{"formula": "reaction Al(C2H5)2(EtCp)* → Al(C2H5)2* + (EtCp)* on Al/Ru-terminated RuAl(110)", "xc": "harmonic transition-state theory on optB88-vdW//rev-vdW-DF2", "remark": "the same calculation in rev-vdW-DF2 missed its lab check on barriers; an adsorbate's ring lies on the surface, and has nearly left its metal", "200 °C forward rate constant, log10(k/s⁻¹)": 12.0, "300 °C forward rate constant, log10(k/s⁻¹)": 12.4, "400 °C forward rate constant, log10(k/s⁻¹)": 12.6}
{"formula": "Nb", "sg": "Im3̄m, no. 229", "case": "vacancy-assisted Bi migration, substituting for Nb, as a complex with a vacant Nb site", "xc": "optB86b-vdW on r2SCAN geometries", "remark": "not checked against measurements", "migration barrier in all three dimensions [eV]": 0.90, "peak energy of the highest impurity–vacancy exchange step, measured from the most strongly bound impurity–vacancy pair [eV]": 0.47, "binding energy of the solute–vacancy pair (positive values mean binding) [eV]": 0.55}
{"formula": "CH₃CH₂OH* → CH₂CH₂OH* + H* step on ruthenium(0001) carrying 1.9 preadsorbed 1,3-cyclohexadiene (chd) molecules per nm²", "case": "1.59 nm² cell, chd: 1,3-cyclohexadiene", "xc": "harmonic transition-state theory on RPBE//rev-vdW-DF2", "remark": "any barrier to entering the layer is left out", "base-10 logarithm of the reaction probability per incident gas molecule at 300 °C, if not blocked by the layer": -15.7}
{"formula": "hydroxylated (001) surface of anatase TiO₂ with 4.7 terminal OH groups per nm²", "case": "surface Ti atom (bonded to 4 O, and to 2 F of the adsorbate; 1.7 Å below the adsorbate-free surface's top heavy atom) beside reacted NF3 (split into NO (with O from the slab, with no bond to the surface) and 3 × F (on Ti)), surface coverage 0.78 nm⁻²", "xc": "r2SCAN ΔSCF on r2SCAN+rVV10 geometries", "remark": "its lab check passed, but had no case like this; the real surface's full reconstruction is left out; its calibration, in a metal, may not carry over; other products may be lower; less sure, as electrons probably drifted into a level that the hole pulls down; less sure for a transition metal in a compound", "Ti 2p3/2 core ionization energy (relative to the vacuum level of the surface with no adsorbate, calibrated using one experimental peak) [eV]": 463.98}
{"formula": "Si", "sg": "Fd-3m", "case": "Au on Si's site at the perfect screw dislocation, Burgers vector 1/2⟨110⟩, line along ⟨110⟩, core structure: glide set, reconstructed with a double period, one defect per 15.4 Å of line", "xc": "HSE06 on r2SCAN geometries", "remark": "the same calculation in r2SCAN missed its lab check", "binding energy to the dislocation (positive = attractive) at a Fermi level 0.22 eV above the VBM [eV]": 1.81, "binding energy to the dislocation (positive = attractive) at a Fermi level 0.95 eV above the VBM [eV]": 1.72}
{"formula": "a-In-Zn-O (cation ratio In:Zn = 1:5)", "case": "Zn atom (with a share of the trapped electrons; neighbours O at 1.98, 2.05 and 2.12 Å; nearest metal Zn at 2.37 Å; 2.39 Å from the defect) at interstitial H (charge -1; as a hydroxyl; nearest metals Zn at 2.4 Å, Zn at 2.5 Å, Zn at 2.7 Å, Zn at 2.8 Å and Zn at 2.8 Å)", "xc": "r²SCAN", "remark": "such values missed their lab check; a learned potential made the glass; it may ionize in a larger cell; metals trap two of the electrons, and in HSE06 such forms are almost never as stable as charge +1", "⁶⁷Zn quadrupole coupling constant (C_Q) [MHz]": 23.7, "electric field gradient asymmetry parameter": 0.37}
{"formula": "zinc-blende CSi", "case": "Si-site Mg (Mg_{Si}), 3C polytype, charge +1, spin 3/2, about Td symmetry, nucleus: C with 4 Si at 1.88 to 1.89 Å, 5.97 Å from the atom with the most spin, mean of 12 alike", "xc": "r2SCAN on HSE06 geometries", "remark": "in a test radical the isotropic part was over 25% off the all-electron value", "¹³C isotropic hyperfine parameter a_iso [MHz]": 0.87, "anisotropic ¹³C HFC A_aniso (A∥ = A_iso + 2A_aniso) [MHz]": 0.51}
{"formula": "Si0.5Ge0.5(100)-(2×1), with one H on each dimer atom, then modified (H replaced by Cl: 3.3 per nm²)", "case": "recoil ejection of SiCl from the surface, kick along the outward normal to the group SiCl as a whole, which has 3 Si-Ge bonds to the surface and whose Si lies 1.93 Å below the highest atom, 1.22 nm² cell at 0 K", "xc": "r2SCAN molecular dynamics", "remark": "not checked against measurements; the threshold for a recoil of one of its atoms alone could be quite different", "minimum recoil energy for ejection [eV]": 7.84, "ratio of the recoil energy threshold to the removal energy with atoms held fixed": 1.34}
{"formula": "bare Ir(111) slab", "case": "Al atom (bonded to H and 2 C) of intact adsorbed AlHMe2, surface coverage 0.98 nm⁻²", "xc": "RPBE ΔSCF on r2SCAN+rVV10 geometries", "remark": "not checked against measurements; at best metastable, as a reacted form is lower; a charge-transfer final state, so the main line may lie higher", "core-level Al 2p3/2 binding-energy shift (relative to Al bonded to H and 2 C in gaseous AlHMe2, after adding the adsorbate-free surface's work function) [eV]": -1.16}
{"formula": "wurtzite AlN", "sg": "P6₃mc, no. 186", "case": "Mg-Zn pair (Mg_{Al}–Zn_{Al}), charge -1, spin 1/2, about Cs symmetry, nucleus: N with 2 Al at 1.86 Å, 1 Mg at 2.05 Å and 1 Zn at 2.11 Å, with the most spin", "xc": "HSE", "¹⁴N isotropic hyperfine coupling constant [MHz]": 15.8, "nitrogen-14 anisotropic hyperfine parameter (A∥ − a)/2 [MHz]": 30.5, "¹⁴N NQCC [MHz]": 5.79, "asymmetry parameter η": 0.13, "spin density integrated over the atom's Voronoi cell [electrons]": 0.645, "s-orbital spin population in the atom's PAW sphere [electrons]": 0.014}
{"formula": "C", "sg": "Fd3̄m, no. 227", "case": "substitutional Se atom (Se_{C}), charge -1, spin 1/2, about Cs symmetry, nucleus: C with 4 C at 1.52 to 1.56 Å, 2.54 Å from the atom with the most spin", "xc": "HSE", "remark": "this charge is never the stable one; probably depends on the cell's size", "¹³C hyperfine A-tensor eigenvalue closest to zero [MHz]": 37.4, "middle principal component of the carbon-13 HFC tensor (ordered by magnitude) [MHz]": 37.8, "principal ¹³C hyperfine coupling constant of largest magnitude [MHz]": 39.4, "part of the ¹³C hyperfine constant a_iso due to core-electron spin polarization [MHz]": 1.63}
{"formula": "isolated Sn adatom on Ni(111) at an A step (square microfacet)", "xc": "RPBE", "step attachment energy at the ascending step edge, relative to the terrace (negative if bound to the step) [eV]": -0.657}
{"formula": "O dangling bond (backed by one Si) with added H near the interface of SiO2 on Si(001) under 1.5% biaxial compression", "case": "within non-crystalline SiO₂, 5.4 Å from interface no. 1", "xc": "r²SCAN", "remark": "one site in one model; this method missed its lab check", "O–H bond length in charge state 0 [Å]": 0.963, "harmonic O-H stretching-mode wavenumber (q = 0) [1/cm]": 3771, "anharmonic oxygen-hydrogen stretching wavenumber, charge 0 [1/cm]": 3575, "harmonic O-D stretch wavenumber at charge state 0 [1/cm]": 2745, "anharmonic O-D stretch wavenumber at charge state 0 [1/cm]": 2641}
{"formula": "IM2 in H2O-driven scission of the Si–N bond of the silicon nitride model cluster Si(NH₂)₃–NH₂ in water", "case": "6 further explicit waters, in pure water, associative path; at this point: adduct", "xc": "B3LYP-D4/C-PCM", "interatomic distance r(Si-N) for the bond to the departing group [Å]": 2.075, "internuclear separation R(Si–O) of the new bond [Å]": 1.745, "angle θ between the newly formed bond and the bond to the leaving group (LG) [deg]": 178}
{"formula": "beta-Ga₂O₃", "sg": "C2/m, no. 12", "case": "Cl-Li pair (Cl_{O}–Li_{Ga}), charge 0, spin 1/2, on the Ga site with 4 O at a mean 1.84 Å and the O site with 3 Ga at a mean 1.91 Å, about C1 symmetry, nucleus: Cl with 1 Li at 2.27 Å and 2 Ga at 2.33 to 2.35 Å, part of the defect, 3.01 Å from the atom with the most spin", "xc": "HSE", "remark": "the isotropic part lacks core polarization; in a test radical the isotropic part was over 25% off the all-electron value", "smallest-magnitude principal value of the ³⁵Cl hyperfine tensor [MHz]": -0.69, "intermediate-magnitude principal value of the ³⁵Cl hyperfine tensor [MHz]": -0.70, "largest-magnitude principal component of A(³⁵Cl) [MHz]": 7.23}
{"formula": "the reaction Mo((CH3)3CN)2(NH3)* → Mo((CH3)3CNH)((CH3)3CN)(NH2)* on Mo/N-terminated β-Mo2N(001)", "xc": "harmonic transition-state theory on r2SCAN+rVV10//rev-vdW-DF2", "remark": "the same calculation in rev-vdW-DF2 missed its lab check on barriers; the program warned about an electronic state", "200 °C forward rate constant, log10(k/s⁻¹)": 3.4, "300 °C forward rate constant, log10(k/s⁻¹)": 4.9, "400 °C forward rate constant, log10(k/s⁻¹)": 6.0, "300 °C reverse rate constant, log10(k/s⁻¹)": 1.5}